Calculated properties

When SrPdZrS3 [P21/m] is calculated with DFT-r2SCAN, the ρλ product along the least favorable axis is 357 ×10⁻¹⁶ Ω m². We ran DFT-r2SCAN on Hf3PtCu2 [P-3m1] and found that its ρλ product along the least favorable axis is 17.9 ×10⁻¹⁶ Ω m².